- rhombohedral SnGe4S4Te [R3m]: r2SCAN (remark: doubtful: it includes the strain energy of another functional's geometry) ΔEf -0.1 eV/atom